tetragonal In₃Zn₂ (P4/mbm), (101)-oriented surface, 12.6 Å thick layer / r²SCAN+SOC (remark: doubtful) / density of states within about 0.2 eV of the Fermi energy: 0.407 states/eV per atom
tetragonal NbSn₂ (I4/mcm), (101)-oriented surface, 8.6 Å thick layer / optPBE-vdW / density of states within about 0.2 eV of the Fermi energy: 0.615 states/eV per atom
tetragonal BiLa₂N (P4/nmm), (100)-oriented surface, 7.2 Å thick layer / r²SCAN+SOC / density of states within about 0.2 eV of the Fermi energy: 0.279 states/eV per atom
hexagonal Ga₃PdSr₂ (P6̄m2), (112̄0)-oriented surface, 8.7 Å thick layer / DFT-HSE06 / density of states within about 0.2 eV of the Fermi energy: 0.455 states/eV per atom